HISS predicts that Ag2CuPd3O6 (space group #10) has a lowest zone-center optical phonon frequency (negative if imaginary) of -99.20 cm⁻¹.
mBEEF gives SnIrSc (space group #216) a DOS near EF (about ±0.2 eV) of 1.065 states/eV per atom and a Fermi velocity averaged over the Fermi surface of 3.502 10⁵ m/s.